First-principles data

At the DD-PBE0 on HSE06 geometries level, the complex formed by a hydrogen interstitial and a hafnium-on-aluminum substitution (H$_\text{i}$–Hf$_\text{Al}$) in aluminium nitride (charge -1, spin 1/2, about C1 symmetry, nucleus: Al with 4 N at 1.88 to 1.95 Å, 3.01 Å from the atom with the most spin) (remark: the isotropic part lacks core polarization) shows an isotropic ²⁷Al hyperfine coupling a of 2.43 MHz and an axial ²⁷Al hyperfine coupling b (A∥ = a + 2b) of 9.10 MHz.
At the HSE06 hybrid DFT level, interstitial O near the interface of Al2SiO5 on GaN(0001) (0.4 Å into the amorphous Al2SiO5 from interface 2, the N face, (000-1), of GaN against Al2SiO5, bonded to 1 H + 1 N at charge 0, bonded to 2 Al at charge -2) (remark: one site in one model; includes a wider rearrangement of the stack; the defect moves or rebonds away from this site; this method missed its lab check; includes rebonding) shows a mass-weighted displacement ΔQ between the charge states (0/-2) of 17.4 amu^½ Å.
At the DFT (PBEsol) level, layered hexagonal (held flat) AlN with Mg on 12.5% of the cation sites and Hf on 12.5% of the cation sites, with the dopants confined to every second basal plane (σ = 0, Al$_{36}$Mg$_6$Hf$_6$N$_{48}$ supercell) (remark: not checked against measurements) shows an energy relative to the wurtzite phase of 107.2 meV per formula unit.
At the r2SCAN meta-GGA level, magnesium-doped wurtzite ZnS (41.7% of cation sites) (stress-free, Zn$_{28}$Mg$_{20}$S$_{48}$ SQS supercell, one configuration, monodomain) (remark: not checked against measurements) shows a piezoelectric constant e33 of 0.37 C/m², a piezoelectric constant e31 of -0.20 C/m², a piezoelectric constant e15 of -0.16 C/m² and a piezoelectric constant e31,f of a clamped film of -0.33 C/m².
At the HSE06 on r2SCAN geometries level, an O atom (bonded to 3 Ga; 2.97 Å from the defect) at interstitial H (charge -1; as a hydroxyl; nearest metals Ga at 2.2 Å, In at 2.6 Å, Ga at 2.8 Å, Ga at 2.8 Å and Ga at 3.1 Å) in amorphous indium-gallium oxide (1:5 In:Ga) (remark: such values missed their lab check; a learned potential made the glass; metals trap two of the electrons, and in HSE06 such forms are almost never as stable as charge +1; includes a lasting rearrangement of the glass) shows a quadrupole coupling C_Q of ¹⁷O of 6.00 MHz.
According to r2SCAN meta-GGA, cation-codoped polar orthorhombic Hf$_{0.5}$Zr$_{0.5}$O$_2$ containing Sc (12.5% of cation sites) and W (6.25% of cation sites) (fully relaxed at zero stress, one Hf$_{13}$Zr$_{13}$Sc$_4$W$_2$O$_{64}$ special quasirandom structure, uniform switching path that exchanges the polar and spacer layers) (remark: not checked against measurements; another path to the same state is lower) has a switching barrier of 33.8 meV per formula unit.
At the r2SCAN+rVV10 level, the reaction Ni(CO)4 → Ni(CO)3* + CO (neutral ligand's displacement) on hydroxylated monoclinic HfO$_2$($\bar{1}$11) surface with terminal and bridging OH densities of 2.3 and 2.3 nm⁻², respectively (1.31 nm² supercell) shows a Bader charge of the reacting O atom at the transition state of -1.33 e, a Bader charge of the reacting Ni atom at the transition state of 0.69 e and a Bader charge of the reacting C atom at the transition state of 0.91 e.
At the optB88-vdW on rev-vdW-DF2 geometries level, an ordered monolayer of the phosphonic acid C6H7O3P (R-PO(OH)2 → RPO3H* + H*, R = phenyl, H* on a surface anion) on bare ZnO(10$\bar{1}$0) in the wurtzite structure (remark: this kind of calculation missed its lab check; at one density or more, protons moved, so the layer isn't quite the equation's product) shows a packing density with the lowest energy per molecule (out of 2.39, 2.98 and 3.98) of 2.39 molecules/nm².
According to r2SCAN+rVV10 on rescaled PBEsol geometries, the solute Sn on the (111) surface of Ir (space group Fm-3m) (unreconstructed, with the B step (close-packed, with a triangular microfacet), on the vicinal (332) surface with terraces 12.5 Å wide, one Sn per 8.1 Å of step, relative to Sn in place of a top-layer Ir atom in the terrace's middle) (remark: not checked against measurements) has a site energy (in place of a step-edge Ir atom) of -0.84 eV, a site energy (in place of a top-layer Ir atom at the step's foot) of 1.30 eV, a site energy (attached to the step as an adatom, with the extra Ir atom at the bulk's energy) of -0.75 eV and a site energy (as an adatom on the terrace, with the extra Ir atom at the bulk's energy) of -0.06 eV.
According to DFT (PBEsol), the band of the wag of NH2 bonded to two Ru (2 modes per cell) at the reacting site after the step N2H4 → NH2* + NH2* (N2H4 dissociates at its N-N bond) on pristine Ru(0001) slab (1.0 nm² surface cell) (remark: not checked against measurements; the product may have lower forms) has an infrared intensity (per cell, field normal to the surface) of 0.0 km/mol.
At the r2SCAN+rVV10//rev-vdW-DF2 level, Si$_3$H$_8$(ads) → SiH$_3$SiHSiH$_3$(ads) + H(ads) on MoSi$_2$(112) (tetragonal, Si termination, Br precoverage 6.5 nm⁻²) (supercell area of 1.24 nm²) (remark: the same calculation in rev-vdW-DF2 missed its lab check on clean surfaces' barriers; the surface itself rearranges; the layer rearranges into a higher form than its reference, and a lower one may exist; the layer has a lower arrangement that the search missed) shows a reverse activation barrier from the separately adsorbed products of 1.31 eV.
At the RPBE//rev-vdW-DF2 level, the reaction HCOOH* → COOH* + H* on Mo(110) precovered with 2.3 acac per nm² (1.75 nm² cell, acac: acetylacetonate) (remark: the layer has a lower arrangement that the search missed; the saddle is mainly another motion than the bond's breaking; the reactant is unbound in this method, so this means little) shows an activation barrier from the adsorbed reactant of 0.01 eV.
According to HSE06 (partly with r2SCAN force constants) + T-matrix, Cr on In's site in bixbyite In2O3 (space group Ia-3) (C2-symmetric In site, neutral, 3 unpaired electrons) (remark: not checked against measurements; leaves out scattering by the defect's spin or reorientation) has a lowest resonant phonon-scattering frequency (sharp or broad, from the scattering phase shifts) of 4.7 THz.
According to ωB97M-V/SMD//B3LYP-D4, Si-N bond scission by aqueous HF in Si(NHSiH$_3$)$_2$(NH$_2$)-NHSiH$_3$ (a model cluster for Si3N4) (3 additional explicit H₂O, etchant at 1 mol L⁻¹, associative reaction path) (remark: this method missed its lab check; probably overstates the barrier, as another protonated group would leave first; ωB97M-V's Si-N barriers are far below those from measured etch rates) has a log10 of the Eyring rate per bond in s⁻¹ (25 °C, 1 mol/L of etchant) of -0.5 and a log10 of the second-order Eyring rate constant per bond in L mol⁻¹ s⁻¹ (25 °C, dilute limit) of 7.2.
According to DFT (PBEsol), the band of the antisymmetric deformation of CH3 bonded to Si (2 modes per cell) at the reacting site after the step SiMe3(NMe2) → SiMe3* + NMe2* on pristine W(110) slab (1.1 nm² surface cell) (remark: not checked against measurements; the product may have lower forms) has an infrared intensity (per cell, field normal to the surface) of 0.3 km/mol.
According to HSE06 hybrid DFT, the complex formed by beryllium on a lattice site and aluminum on a lattice site (Be$_\text{C}$–Al$_\text{C}$) in carbon (space group Fd$\bar{3}$m) (charge 0, spin 1/2, about Cs symmetry, nucleus: Be with 6 C at 1.63 to 1.89 Å and 1 Al at 1.94 Å, part of the defect, 3.4 Å from the atom with the most spin) has a principal ⁹Be hyperfine value (smallest in size) of 0.08 MHz, a principal ⁹Be hyperfine value (middle in size) of 0.78 MHz and a principal ⁹Be hyperfine value (largest in size) of 1.21 MHz.